Simulation summary

MnPt3 (I4/mmm) by r²SCAN -> formation energy -0.44 eV per atom
ScPd2Zn (Fm-3m) by r²SCAN -> formation energy -0.80 eV per atom
tetragonal Ac2CuO4 (I4/mmm) by r²SCAN -> formation energy -2.79 eV per atom
monoclinic ZnMn2O3 (C2/m) by r²SCAN -> formation energy -1.75 eV per atom
cubic In3O4 (Fd-3m) by r²SCAN -> formation energy -1.65 eV per atom
tetragonal Mo3Au2Si4 (I4/mmm) by r²SCAN -> formation energy -0.19 eV per atom
monoclinic Bi3SbSe4S4 (Cm) by vdW-DF-cx -> formation energy -0.30 eV per atom
tetragonal Ba4ZrAs4 (P4_2/nmc) by r2SCAN+rVV10 -> formation energy -1.36 eV per atom